Computed values

When the gas-phase DEA channel Ni(allyl) + e⁻ → allyl⁻ + Ni is calculated with CCSD(T)//ωB97X-D3(BJ) (remark: not checked against measurements), the thermodynamic threshold (T = 0 K) is 1.84 eV.